According to r2SCAN, tychite (Na6Mg2(CO3)4(SO4)) has a magnitude of CQ(Mg) of 1.61 MHz, a highest NQR transition frequency for Mg of 0.482 MHz, an electric field gradient (EFG) Vzz at carbon nuclei of 3.27 ×10²¹ V/m², an asymmetry parameter of the electric field gradient at C of 0.00 and an electric field gradient (EFG) Vzz at sulfur nuclei of 0.00 ×10²¹ V/m². At the r2SCAN level, VNi6Ga in P4/mmm shows a magnitude of CQ(Ga) of 1.99 MHz and a highest NQR transition frequency for Ga of 0.995 MHz. At the r2SCAN+rVV10 level, monoclinic C12H8Br2O4S2 in C2/c, monoclinic shows a magnitude of CQ(Br) of 592 MHz and a highest NQR transition frequency for Br of 296 MHz. According to r2SCAN+rVV10, trigonal RbNaGe2As2 in P3m1, trigonal has a magnitude of CQ(Na) of 0.222 MHz and a highest NQR transition frequency for Na of 0.111 MHz. According to r2SCAN+rVV10, monoclinic C8H8BF2LiN2O4 in P21/m, monoclinic has a magnitude of CQ(B) of 0.331 MHz, a highest NQR transition frequency for B of 0.168 MHz, an electric field gradient (EFG) Vzz at nitrogen nuclei of -7.19 ×10²¹ V/m², an asymmetry parameter of the electric field gradient at N of 0.04, a magnitude of CQ(N) of 3.55 MHz and a highest NQR transition frequency for N of 2.70 MHz. According to r2SCAN, hexagonal Hf2MoCo3 in P63/mmc, hexagonal has a magnitude of CQ(Mo) of 1.81 MHz, a highest NQR transition frequency for Mo of 0.537 MHz, an electric field gradient (EFG) Vzz at cobalt nuclei of 3.27 ×10²¹ V/m², an asymmetry parameter of the electric field gradient at Co of 0.25, a magnitude of CQ(Co) of 33.2 MHz and a highest NQR transition frequency for Co of 7.06 MHz. At the r2SCAN level, tetragonal ScZr2In in P4/mmm, tetragonal shows a magnitude of CQ(Zr) of 4.00 MHz, a highest NQR transition frequency for Zr of 1.09 MHz, an electric field gradient (EFG) Vzz at indium nuclei of -1.97 ×10²¹ V/m², an asymmetry parameter of the electric field gradient at In of 0.00, a magnitude of CQ(In) of 36.7 MHz and a highest NQR transition frequency for In of 6.12 MHz. According to r2SCAN+rVV10, monoclinic Rb2NaInCl6 in P21/c, monoclinic has a magnitude of CQ(Na) of 0.184 MHz, a highest NQR transition frequency for Na of 0.095 MHz, an electric field gradient (EFG) Vzz at indium nuclei of 0.26 ×10²¹ V/m², an asymmetry parameter of the electric field gradient at In of 0.30, a magnitude of CQ(In) of 4.82 MHz and a highest NQR transition frequency for In of 0.797 MHz. According to r2SCAN, tetragonal Lu2Cu2O2SeS in P4mm, tetragonal has a magnitude of CQ(O) of 0.665 MHz, a highest NQR transition frequency for O of 0.197 MHz, an electric field gradient (EFG) Vzz at selenium nuclei of 6.60 ×10²¹ V/m², an asymmetry parameter of the electric field gradient at Se of 0.00, an electric field gradient (EFG) Vzz at sulfur nuclei of -1.37 ×10²¹ V/m² and an asymmetry parameter of the electric field gradient at S of 0.00. At the r2SCAN level, rhombohedral BaZr(BO3)2 in R-3, rhombohedral shows a magnitude of CQ(Zr) of 2.48 MHz, a highest NQR transition frequency for Zr of 0.744 MHz, an electric field gradient (EFG) Vzz at boron nuclei of 2.71 ×10²¹ V/m², an asymmetry parameter of the electric field gradient at B of 0.00, a magnitude of CQ(B) of 2.66 MHz and a highest NQR transition frequency for B of 1.33 MHz. At the r2SCAN+rVV10 level, monoclinic C11H20AuClN2 in C2/c, monoclinic shows a magnitude of CQ(Cl) of 29.7 MHz and a highest NQR transition frequency for Cl of 14.9 MHz. According to r2SCAN, orthorhombic Ca2MgSn5 in Pbam, orthorhombic has a magnitude of CQ(Mg) of 0.974 MHz and a highest NQR transition frequency for Mg of 0.287 MHz. At the r2SCAN level, tetragonal Nb2Rh9Cu in P4/mmm, tetragonal shows a magnitude of CQ(Cu) of 4.06 MHz and a highest NQR transition frequency for Cu of 2.03 MHz. At the r2SCAN level, Zr2CoGa8 in P4/mmm shows a magnitude of CQ(Co) of 15.3 MHz and a highest NQR transition frequency for Co of 3.29 MHz. At the r2SCAN+U+rVV10 level, monoclinic MnRe2O8 in C2/m, monoclinic shows a magnitude of CQ(Re) of 517 MHz and a highest NQR transition frequency for Re of 140 MHz. According to r2SCAN+U, tetragonal Rb2CuNiCl6 in I4/mmm, tetragonal has a magnitude of CQ(Cu) of 68.3 MHz, a highest NQR transition frequency for Cu of 34.1 MHz, an electric field gradient (EFG) Vzz at nickel nuclei of -9.01 ×10²¹ V/m², an asymmetry parameter of the electric field gradient at Ni of 0.00, a magnitude of CQ(Ni) of 35.3 MHz and a highest NQR transition frequency for Ni of 17.6 MHz. At the r2SCAN level, hexagonal BaGa(BO3)F2 in P63/m, hexagonal shows a magnitude of CQ(Ga) of 24.3 MHz, a highest NQR transition frequency for Ga of 12.1 MHz, an electric field gradient (EFG) Vzz at boron nuclei of 2.58 ×10²¹ V/m², an asymmetry parameter of the electric field gradient at B of 0.00, a magnitude of CQ(B) of 2.53 MHz and a highest NQR transition frequency for B of 1.27 MHz. According to r2SCAN, trigonal SrMgPd2Ge2 in P-3m1, trigonal has a magnitude of CQ(Mg) of 6.88 MHz, a highest NQR transition frequency for Mg of 2.06 MHz, an electric field gradient (EFG) Vzz at palladium nuclei of 2.60 ×10²¹ V/m², an asymmetry parameter of the electric field gradient at Pd of 0.00, a magnitude of CQ(Pd) of 41.4 MHz and a highest NQR transition frequency for Pd of 12.4 MHz. According to r2SCAN, tetragonal SrLa2YFe in P4/mmm, tetragonal has a magnitude of CQ(La) of 14.7 MHz, a highest NQR transition frequency for La of 2.87 MHz, an electric field gradient (EFG) Vzz at yttrium nuclei of -12.5 ×10²¹ V/m², an asymmetry parameter of the electric field gradient at Y of 0.00, an electric field gradient (EFG) Vzz at iron nuclei of -2.46 ×10²¹ V/m² and an asymmetry parameter of the electric field gradient at Fe of 0.00. According to r2SCAN+rVV10, trigonal LaCuSe2 in P3m1, trigonal has a magnitude of CQ(Cu) of 5.28 MHz and a highest NQR transition frequency for Cu of 2.64 MHz. According to r2SCAN, tetragonal InSbO4 in I41md, tetragonal has a magnitude of CQ(Sb) of 172 MHz and a highest NQR transition frequency for Sb of 51.2 MHz. At the r2SCAN+rVV10 level, monoclinic C17H20ClN in P21, monoclinic shows a magnitude of CQ(Cl) of 64.3 MHz and a highest NQR transition frequency for Cl of 32.2 MHz. According to r2SCAN+rVV10, tetragonal ScBi2 in I4/mmm, tetragonal has a magnitude of CQ(Bi) of 483 MHz and a highest NQR transition frequency for Bi of 80.5 MHz. According to r2SCAN+rVV10, triclinic C8H10ClN3O in P-1, triclinic has a magnitude of CQ(Cl) of 5.67 MHz and a highest NQR transition frequency for Cl of 3.24 MHz.